DFT results

- Co2CrO6Pd3(010) surface (C2/m, monoclinic), t_film = 12.8 Å: DFT-r2SCAN work function Φ 4.66 eV